Calculations on Al(CH3CH(CH3)O) adsorbed on Al-terminated Al3Ti(110) with rev-vdW-DF2 yield a shortest Al–Ti bond length between adsorbate and surface of 2.54 Å, a shortest adsorbate-surface Al-Al bond length of 2.89 Å, a d(C–C) in the adsorbate of 1.52 Å, an intra-adsorbate Al–O bond length of 1.70 Å and an intra-adsorbate C–O bond length of 1.42 Å.